Computed values

When the initial uptake of tricarbonyl(trimethylenemethane)ruthenium after the inhibitor hexanethiol (100 Pa; a layer with a one-molecule gap in each cell wherever it stays) on uncovered TiN(100) vs. amorphous Si3N4 functionalized with NH2 at 4.3/nm² and NH at 4.3/nm² (precursor gas at 10 Pa) is calculated with transition-state theory on r2SCAN+rVV10 (no better than guessing on published processes) (remark: this method missed its lab check on sticking probabilities; first steps on ideal surfaces, not a film's selectivity; one patch of a glass that a learned potential made; the limits are for a further step that takes 1 s or no time; the slab has a lower form; this approach missed its lab check on selectivity; uptake on Si3N4 is rough; uptake on TiN(100) is rough), the lower bound of log10 of the TiN(100)-to-Si3N4 uptake-rate ratio at 150 °C is -25.5, the lower bound of log10 of the TiN(100)-to-Si3N4 uptake-rate ratio at 250 °C is -21.0, the lower bound of log10 of the TiN(100)-to-Si3N4 uptake-rate ratio at 350 °C is -17.9, the upper bound on log10(r_TiN(100)/r_Si3N4) at 150 °C is -13.3, the upper bound on log10(r_TiN(100)/r_Si3N4) at 250 °C is -9.3 and the upper bound on log10(r_TiN(100)/r_Si3N4) at 350 °C is -8.2.